Calculated properties

We ran r2SCAN meta-GGA on BaGaNi(101) (Pnma, no. 62) (ISPIN = 1) and found that its E$_{surf}$ is 0.7 J/m².
When BSnTh$_{3}$(310) (Pm$\bar{3}$m, no. 221) is calculated with r2SCAN+rVV10, the E$_{surf}$ is 1.3 J/m².
We ran r2SCAN meta-GGA on CaCu$_{5}$(10$\bar{1}$0) (P6/mmm, no. 191) and found that its E$_{surf}$ is 1.3 J/m².
We ran r2SCAN meta-GGA on anti-ThCr2Si2-type BiLa$_{2}$O$_{2}$(105) and found that its E$_{surf}$ is 0.9 J/m².
When WC-type molybdenum phosphide(10$\bar{1}$0) is calculated with DFT (PBE), the E$_{surf}$ is 2.1 J/m².
We ran r2SCAN+rVV10 on the (010) surface of BeInF3 (Pbcm) and found that its E$_{surf}$ is 0.2 J/m².
We ran DFT (PBE) on the (111) surface of MgHg (Pm-3m) and found that its E$_{surf}$ is 0.6 J/m².
We ran r2SCAN+rVV10 on BeRaSe$_{2}$(010) (P2$_{1}$/c, no. 14) and found that its E$_{surf}$ is 0.4 J/m².